PET-OMAD-S (machine-learned potential) gives BaSrPb$_6$ intermetallic [#225] (remark: doubtful: the cell and its end members may not have kept one structure) a mixing energy relative to SrPb$_3$ and BaPb$_3$ in the Pm-3m structure of 2.260 meV per atom.